Computed values

F_O in low-density a-InGaZnO<sub>4</sub> (4.75 g/cm³), charge -1, as a fluoride ion, with two electrons trapped near it, with F bonded to Ga at 1.86 Å, Zn at 2.15 Å; r2SCAN (remark: a learned potential made the glass; in a larger cell the conduction band may take its electrons); highest harmonic LVM wavenumber of the defect in a rigid host: 479 cm-1; QTAIM charge of that F atom: -0.80 e